First-principles data

TiPdSi4 [R-3m] by PET-OMat-S (machine-learned potential) => elastic stiffness constant C44 67.37 GPa